DFT results

* orthorhombic barium orthosilicate (Pnma): r2SCAN vibrational frequency with the highest IR intensity 907 cm-1, integrated intensity of the strongest infrared absorption band 892 km/mol, sum of infrared (IR) band intensities 4478 km/mol, highest infrared-active longitudinal optical mode frequency 979 cm-1